## (0001) face of hexagonal-phase La2O3 after hydroxylation, with OH at an areal density of 10.0 nm⁻², O atom (in C6H19N3OTa; bonded to H and Ta, and to 2 La of the surface; donating an H bond to O) of the adsorbed product of the step O-Ta(NMe2)4* + H2O → O-Ta(NMe2)3(OH)* + HNMe2 (earlier: Ta(NMe2)5 binds at O-H and loses NMe2 as HNMe2), coverage 0.83 per nm²
r²SCAN ΔSCF on r²SCAN+rVV10 geometries results
remark: not checked against measurements; one of several forms of this termination; the surface is metastable, as it has a lower form; the product may have lower forms
O 1s XPS shift due to initial-state effects, relative to O with 2 bonded H neighbors in H2O vapor: -1.63 eV

## HfO2/SiO2/strained-Si0.75Ge0.25(001) stack (Si in-plane lattice parameter), O atom (bonded to 2 Si at 1.61 to 1.63 Å with an angle of 143°; 4.8 Å from the defect's centre; 1.1 Å into the amorphous SiO2 from the Si0.75Ge0.25/SiO2 interface at the channel's upper face) at a Si vacancy with added 3 H (charge 0; spin moment 1 μB; 2.9 Å into the Si0.75Ge0.25 from the Si0.75Ge0.25/SiO2 interface at the channel's upper face) in a stack
PBEsol ΔSCF on HSE06 geometries results
remark: atoms' shifts narrowly missed their lab check; one small model of the interface; the alloy is an ordered stand-in
initial-state component of the O 1s BE shift with respect to the mean line in the undefected amorphous SiO2 on the channel's upper face: -0.07 eV
final-state contribution to the O 1s core-level shift, referenced to the mean line in the defect-free amorphous SiO2 on the channel's upper face: -0.42 eV

## Si0.5Ge0.5(100)-2×1 with 1 ML of Cl (one on every dimer atom), O atom (bonded to Ru, and to Si of the surface; one of 2 alike) of intact adsorbed RuO4, coverage 0.82 per nm²
r²SCAN ΔSCF on r²SCAN+rVV10 geometries results
remark: not checked against measurements; one random arrangement of the alloy; at best metastable, as a reacted form is lower; a bond of the surface opens
initial-state contribution to the O 1s core-level shift relative to O bonded to Ru in gas-phase RuO4: -0.93 eV

## hydroxylated α-cristobalite SiO2(101) (single silanols, 4.9 OH/nm²), O atom (in C4H12NO3Si; bonded to H and O; donating an H bond to O) of the adsorbed product of the step O-SiH2(NEt2)* + O3 → O-SiH2(NEtCHMe-OOOH)* (earlier: SiH2(NEt2)2 binds at O-H and loses NEt2 as HNEt2), coverage 0.61 per nm²
r²SCAN ΔSCF on r²SCAN+rVV10 geometries results
remark: its lab check passed, but had no case like this; the product may have lower forms
initial-state O 1s chemical shift referenced to the substrate signal: 1.68 eV

## cuprite red copper oxide, Zn incorporated on the Cu sublattice, charge -1, atom: O with 3 Cu at 1.83 to 1.88 Å and 1 Zn at 1.98 Å, 2.0 Å from the defect
r²SCAN ΔSCF results
remark: such values missed their lab check
initial-state O 1s binding-energy shift with respect to the pristine crystal: -0.79 eV

## (111) face of TiN with NH filling all positions of the missing next nitrogen layer, O atom (in CH3O3S, which has no bond to the surface; bonded to S; accepting an H bond from N; one of 3 alike) of reacted MeSO3H (split into CH3O3S (with no bond to the surface) and H (on N)), coverage 1.08 per nm²
r²SCAN ΔSCF on r²SCAN+rVV10 geometries results
remark: not checked against measurements; an idealized termination; other products may be lower
initial-state part of the O 1s shift (relative to O bonded to S in gaseous MeSO3H, after adding the adsorbate-free surface's work function): -2.72 eV

## orthorhombic Hf0.5Zr0.5O2(100) on amorphous SiO2, O atom (bonded to 1 Si at 1.61 Å, 1 Zr at 2.17 Å and 1 Hf at 2.49 Å; 2.9 Å from the defect's centre; 0.2 Å into the amorphous SiO2 from the interface) at an O vacancy with added Cl (charge 0; spin moment 1 μB; 0.6 Å into the orthorhombic Hf0.5Zr0.5O2 from the interface) in a stack
PBEsol ΔSCF on HSE06 geometries results
remark: atoms' shifts narrowly missed their lab check; one small model of the interface; the alloy is an ordered stand-in
O 1s initial-state shift referenced to the same atom without the defect: -0.12 eV
final-state (screening) contribution to the O 1s binding energy shift relative to the same atom in the defect-free structure: -0.12 eV